Calculated properties

hexagonal MoTe₂(0001)/orthorhombic InBr(111) | r2SCAN+rVV10 with HSE06 band edges | ΔEv (MoTe₂ relative to InBr): -0.570 eV | ΔEc (MoTe₂ relative to InBr): -0.667 eV
hexagonal Ti(101̄0) deposited on cubic RbCaF₃(100) | r2SCAN+rVV10 (remark: this method failed a lab check: work of separation) | work of separation: 1.41 J/m2
cubic Cu(111) deposited on rhombohedral ScCl₃(0001) | r2SCAN+rVV10 | shortest interfacial contact distance: 3.15 Å | interfacial dipole energy: 0.446 eV
tetragonal InPS₄(100) deposited on monoclinic Ga₂O₃(100) | r2SCAN+rVV10 | work of separation: 0.214 J/m2 | shortest interfacial contact distance: 2.90 Å | interfacial dipole energy: -0.401 eV
MoₓW₁₋ₓTe₂ (x = 0.75)/MoTe₂ bilayer | r2SCAN+rVV10 with HSE06 band edges (remark: this method failed a lab check: barrier for holes) | ΔEv (MoTe₂ relative to Mo₀.₇₅W₀.₂₅Te₂): -0.108 eV
tetragonal Ca₄As₂O(001) deposited on orthorhombic MgB₄(101) | r2SCAN+rVV10 | work of separation: 1.83 J/m2 | shortest interfacial contact distance: 2.24 Å | interfacial dipole energy: -0.555 eV
single-layer Sb₂Te₃ on an Al(100) electrode | r2SCAN+rVV10 | unrelaxed work of separation W_sep: 0.538 J/m2 | interface distance d: 2.74 Å | contact work function: 4.40 eV | vacuum level shift on adding the 2D layer: -0.0277 eV
orthorhombic Ni₂Si(101) deposited on tetragonal Ti₅Se₄(110) | r2SCAN+rVV10 | work of separation: 1.82 J/m2 | shortest interfacial contact distance: 2.34 Å | contact potential difference: 1.35 eV